TlNa4Cl4Br in R-3m, no. 166 | DFT-PBEsol (remark: without LO-TO splitting) | highest optical phonon frequency at Γ: 236 cm⁻¹
In3Se2S in Cm, no. 8 | PET-OMAD-S+D3(BJ) (machine-learned potential) (remark: without LO-TO splitting) | highest optical phonon frequency at Γ: 299 cm⁻¹
Ru2PAs in Pmc21 | SevenNet-l3i5 (machine-learned potential) (remark: without LO-TO splitting) | highest optical phonon frequency at Γ: 456 cm⁻¹
ZnHg2Te3 in Imm2, no. 44 | PBE+D3 (remark: doubtful: the pseudopotential, basis or grid may have caused an error; without LO-TO splitting) | highest optical phonon frequency at Γ: 220 cm⁻¹
AlIn2PSb2 in P3m1, no. 156 | PET-MAD-S 1.6 (machine-learned potential) (remark: without LO-TO splitting) | highest optical phonon frequency at Γ: 346 cm⁻¹
CoRuSi2 in P4/mmm, no. 123 | MACE-MPA-0 (machine-learned potential) (remark: without LO-TO splitting) | highest optical phonon frequency at Γ: 391 cm⁻¹
Cu2CdSnO4 in C2/m | DFT-PBEsol (remark: without LO-TO splitting) | highest optical phonon frequency at Γ: 655 cm⁻¹
TiHfN2Cl2 in P21/m, no. 11 | PBE+D3(BJ) (remark: without LO-TO splitting) | highest optical phonon frequency at Γ: 783 cm⁻¹